Computed values

PBEsol+DMFT run on rhombohedral FeHf2LiO6 (R3) finished: theoretical E_g = 4.35 eV
LAK run on rhombohedral Mg2Pb5S5Se2 (R3m) (remark: doubtful: it includes the strain energy of another functional's geometry) finished: formation enthalpy = -0.91 eV atom⁻¹
r2SCAN run on CuHg3Al8 (Pm-3m) (remark: doubtful) finished: density of states N(E) averaged over approximately E_F ± 0.4 eV = 0.227 states/eV per atom, E_mix (ref. HgAl2 and CuAl2, both Fm-3m) = -13.09 meV atom⁻¹
r2SCAN run on cubic BeTe4Zn3 (P-43m), biaxially strained by -3% in the (001) plane (remark: without LO-TO splitting) finished: top zone-centre optical mode = 434 1/cm
PBEsol+DMFT run on orthorhombic H2MoSr2 (Fmmm) finished: largest long-lived d-shell local moment in the paramagnetic state = 4.141 μ_B, maximum equal-time d-shell moment = 4.219 μ_B
GAM run on HfNbBN (R3m) finished: density of states N(E) averaged over approximately E_F ± 0.2 eV = 0.368 states/eV per atom, average band velocity magnitude at E_F = 5.573 10⁵ m/s
r2SCAN run on orthorhombic Ga4InP2Sb3 (Imm2) (remark: doubtful: the gap is so narrow that the bands may be inverted) finished: hole eff. mass (directional harmonic avg.) = 0.080 m_0
PET-OMat-S (machine-learned potential) run on TiNiCuAl (P63mc) finished: single-crystal elastic constant C44 = 47.88 GPa, ν_VRH = 0.310, v_L (polycrystal) = 6.048 km s⁻¹, aggregate shear-wave velocity V_S = 3.173 km s⁻¹, Debye characteristic temperature from elastic data = 441.5 K
r2SCAN run on trigonal Au2CaGa2Sc (P-3m1), fixed SrScAu2Ga2 cell finished: softest optical mode frequency at q = 0 (negative if unstable) = 58.43 1/cm
SOGGA11 run on chalcopyrite BCuSe2 (remark: doubtful) finished: ε(0) = 11.1
r2SCAN run on cubic Hg3PbS4 (P-43m) finished: formation enthalpy = -0.26 eV atom⁻¹
DD-RSH-CAM run on trigonal HfLi2N2 (P-3m1) finished: theoretical lowest direct bandgap = 4.144 eV
HISS+SOC run on Cd4ZnS4Se (R3m) finished: theoretical E_g = 2.45 eV
vdW-DF-C09 run on Y2IrNi3 (R-3m) finished: formation enthalpy = -0.60 eV atom⁻¹
r2SCAN run on monoclinic Ba5SSeTe3 (Cm), shear strain of +5.4% between the [001] and [010] directions finished: softest optical mode frequency at q = 0 (negative if unstable) = 43.72 1/cm
HSE06 run on rhombohedral CaCuF6 (R-3), biaxially strained by +0.8% in the (0001) plane finished: net magnetization = 0.12 μB/atom
HSE06 run on trigonal InLiSb (P-3m1) finished: formation enthalpy = -0.40 eV atom⁻¹
HISS run on tetragonal Ni2Si2Zr (I4/mmm), biaxially strained by +2.4% in the (001) plane finished: density of states N(E) averaged over approximately E_F ± 0.2 eV = 0.312 states/eV per atom, strain energy E_s = 10.49 meV atom⁻¹, mean in-plane normal stress in the tension-positive convention = 5.181 GPa
PBEsol run on monoclinic Nb2O6Sr (C2/m) finished: G_Hill = 45.89 GPa, Young's modulus (Voigt–Reuss–Hill average) = 118.5 GPa, highest Γ-point phonon frequency of the simulation cell = 843.2 1/cm, ν_VRH = 0.292, v_L (polycrystal) = 5.768 km s⁻¹, aggregate shear-wave velocity V_S = 3.128 km s⁻¹
AM05 run on Ga6AlSb7 (I-4m2) (remark: doubtful: the gap is so narrow that the bands may be crossed or inverted) finished: theoretical E_g = 0.14 eV
MACE-MPA-0 (machine-learned potential) run on rhombohedral HfO6Sb2Sr (R3) finished: formation enthalpy = -2.41 eV atom⁻¹
TM run on rhombohedral BaRh2Sn (R-3m), uniaxially strained by -0.75% along [0001] finished: density of states N(E) averaged over approximately E_F ± 0.2 eV = 0.719 states/eV per atom, average band velocity magnitude at E_F = 4.226 10⁵ m/s
PBEsol run on V2MoCr (Cmmm) finished: atomic volume = 13.0 Å^3/atom
SevenNet-l3i5 (machine-learned potential) run on Y2ZrIn2 (Immm) (remark: doubtful: it relaxed to a cell whose proportions differ from the given one's by over 8%) finished: formation enthalpy = -0.31 eV atom⁻¹
PBEsol run on tetragonal AgClSSr (P4/nmm) finished: bulk modulus B = 48 GPa
BLYP run on monoclinic Sn5Te (C2/m) finished: density of states N(E) averaged over approximately E_F ± 0.2 eV = 0.504 states/eV per atom
PBEsol run on Zr3Nb2MoN6 (P3m1) finished: atomic volume = 11.0 Å^3/atom
PBEsol run on cubic S4W2Zn (Fd-3m) finished: softest optical mode frequency at q = 0 (negative if unstable) = -301.2 1/cm
mBEEF run on tetragonal BeCd4Te5 (I-4) finished: atomic volume = 32.3 Å^3/atom
LDA (VWN) run on tetragonal HfMn3Nb2 (P4/mmm) finished: net magnetization = 0.00 μB/atom
GW (G0W0@PBE) run on tetragonal ordered Sc0.75In0.25N (I4/mmm) finished: theoretical lowest direct bandgap = 1.739 eV
PBEsol run on monoclinic GaIn3P2Sb2 (Cm), under 3 GPa finished: atomic volume = 26.9 Å^3/atom